compound & symmetry & case & method & remark & result \\
\hline
Hf2NbCN2 & I4mm & Ti substituting for Hf (next to 4 C and 2 N), 1 in 10 & TM & - & density of states within about 0.4 eV of the Fermi level 0.311 states/eV per atom \\
TiIrCo4 & F-43m, No. 216 & substitutional Fe impurity at the Co site, 1 in 16 & AM05 & - & density of states within about 0.4 eV of the Fermi level 1.244 states/eV per atom; spin polarisation near the Fermi level -52.24 %; net spin moment of the cell 24.65 μB; largest spin moment on one atom 2.354 μB \\
Hf5Te4 & I4/m & - & vdW-DF-cx & - & density of states within about 0.4 eV of the Fermi level 0.579 states/eV per atom \\
HfSnSe4 & P-1 & - & rMS-RPBEl & - & density of states within about 0.4 eV of the Fermi level 0.275 states/eV per atom \\
Fe12B5Si & Immm, No. 71 & neutral B-on-Fe antisite (14-fold site), 36-atom cell & r2SCAN+rVV10 & doubtful: the cells may differ in a second way, such as a distortion that only some of them made, so their differences needn't come from the stated change & density of states within about 0.4 eV of the Fermi level 0.520 states/eV per atom; spin polarisation near the Fermi level -32.21 %; net spin moment of the cell 52.48 μB; largest spin moment on one atom 2.706 μB \\
CaLaNi4Ge2 & P-6m2, No. 187 & neutral La interstitial, 32-atom cell & HSE06 hybrid DFT & - & density of states within about 0.4 eV of the Fermi level 0.518 states/eV per atom \\
Nb2WSiGe5 & C2 & - & DFT (PBEsol) & - & density of states within about 0.4 eV of the Fermi level 0.348 states/eV per atom; shear modulus (Hill average) 126.6 GPa; Young's modulus (Hill average) 305.5 GPa; highest zone-centre vibration of the computed cell 371.6 cm⁻¹; energy of mixing from Nb2WSi6 and Nb2WGe6 in the C222 structure 9.979 meV/atom; Poisson's ratio (Hill average) 0.207 \\
Ga5AlSn & P4/mmm, No. 123 & - & DFT (PBEsol) & - & density of states within about 0.4 eV of the Fermi level 0.406 states/eV per atom \\
IrCu7 & Pmmm, No. 47 & - & HSE06 hybrid DFT & - & density of states within about 0.4 eV of the Fermi level 0.313 states/eV per atom \\
Ge4Bi3InTe10 & Pm, No. 6 & neutral Ge vacancy (site 3 of 4), 36-atom cell & rVV10 & doubtful: the average over energy may be far from the value at the Fermi level itself, and can even change the other way & density of states within about 0.4 eV of the Fermi level 0.370 states/eV per atom \\
TiNi3Si8 & C2/m, No. 12 & substitutional Sb impurity at the Si site (site 2 of 4), 1 in 24 & OFR2 & - & density of states within about 0.4 eV of the Fermi level 0.414 states/eV per atom \\
AgCu6In & P-6m2, No. 187 & neutral C in an interstitial position, 24-atom cell & MS-PBEl & - & density of states within about 0.4 eV of the Fermi level 0.275 states/eV per atom \\
ZrVSe4 & P2/m & As substituting for Se (next to 1 V and 2 Zr), 25% As & DFT-LDA & - & density of states within about 0.4 eV of the Fermi level 0.577 states/eV per atom; net spin moment of the cell 0.000 μB; largest spin moment on one atom 0.000 μB \\
PdNiGe & P4/nmm & Cd substituting for Ni, 1 in 8 & r2SCAN meta-GGA & - & density of states within about 0.4 eV of the Fermi level 0.364 states/eV per atom \\
TiPdGe & P-62m, No. 189 & substitutional Pb impurity at the Pd site, 1 in 9 & HSE06 hybrid DFT & - & density of states within about 0.4 eV of the Fermi level 0.473 states/eV per atom \\
ordered Zr0.25Ti0.75Fe & P4/mmm, No. 123 & - & HSE06 hybrid DFT & doubtful & density of states within about 0.4 eV of the Fermi level 0.159 states/eV per atom \\
TaNb2MoS8 & Pmm2, No. 25 & - & LAK & - & density of states within about 0.4 eV of the Fermi level 0.512 states/eV per atom \\
TaW2S4Se2 & - & Sb substituting for Ta in a sheet, 1 in 5 & HSE06 hybrid DFT & - & density of states within about 0.4 eV of the Fermi level 0.153 states/eV per atom \\
Pd3Au3Ga2 & P-62m, No. 189 & substitutional Ni impurity at the Pd site, 1 in 9 & DFT (PBEsol) & - & density of states within about 0.4 eV of the Fermi level 0.386 states/eV per atom \\
Nb4O5 & P42/nmc, No. 137 & substitutional N impurity at the O site (site 1 of 2), 10% N & LDA (VWN)+SOC & - & density of states within about 0.4 eV of the Fermi level 0.370 states/eV per atom \\
Zr2Pd9Cu & P4/mmm & neutral Cu-on-Pd antisite (site 2 of 4), 24-atom cell & DFT (PBEsol) & - & density of states within about 0.4 eV of the Fermi level 0.546 states/eV per atom \\
Ga6Al2PNAs6 & Amm2 & - & MS2 & - & density of states within about 0.4 eV of the Fermi level 0.038 states/eV per atom \\
Sc9ZrIn2 & P4/mmm, No. 123 & - & DFT-LDA & - & density of states within about 0.4 eV of the Fermi level 1.407 states/eV per atom \\
Nb2Mn3Ge & P63/mmc, No. 194 & substitutional Bi impurity at the Ge site, 25% Bi & DFT (PBEsol) & - & density of states within about 0.4 eV of the Fermi level 1.067 states/eV per atom; spin polarisation near the Fermi level 44.79 %; net spin moment of the cell 11.95 μB; largest spin moment on one atom 1.209 μB \\
CaTi2O4 & Cmcm, No. 63 & substitutional Gd impurity at the Ti site, 1 in 12 & HSE06 hybrid DFT & - & density of states within about 0.4 eV of the Fermi level 0.000 states/eV per atom; net spin moment of the cell 6 μB; largest spin moment on one atom 6.882 μB \\
Mn2Ag2AsS6 & C2/m, No. 12 & - & r2SCAN meta-GGA & not the ground state & density of states within about 0.4 eV of the Fermi level 0.374 states/eV per atom; spin polarisation near the Fermi level 45.00 %; largest spin moment on one atom 3.321 μB \\
TiNbW2Al12 & Pmmm & neutral Al vacancy (site 1 of 6), 32-atom cell & r2SCAN+SOC & - & density of states within about 0.4 eV of the Fermi level 0.212 states/eV per atom \\
Zr3MoRh2 & P4/mmm & Ti substituting for Zr (14-fold site), 1 in 12 & r2SCAN-L & - & density of states within about 0.4 eV of the Fermi level 0.700 states/eV per atom \\
SrPt4Ge2 & P42/mnm & - & DFT (PBEsol) & - & density of states within about 0.4 eV of the Fermi level 0.417 states/eV per atom \\
V3Cr4 & R3m, No. 160 & - & r2SCAN-L & - & density of states within about 0.4 eV of the Fermi level 0.871 states/eV per atom \\
Hf2ZrAgN & P4/mmm, No. 123 & neutral Hf-on-Zr antisite, 30-atom cell & HSE12s & - & density of states within about 0.4 eV of the Fermi level 0.384 states/eV per atom \\
Sc3Pd12Sb & P4/mmm, No. 123 & neutral Pd vacancy (site 5 of 5), 32-atom cell & DFT (PBEsol) & - & density of states within about 0.4 eV of the Fermi level 0.527 states/eV per atom \\